RPBE run on NiVAsO₆ (space group Cc) finished: magnetic moment = 0.2 μB/atom
PBE run on Ca₂LaFeO₆ (space group R3̄), -3.6% biaxial strain in the (0001) plane finished: magnetic moment = 0.3 μB/atom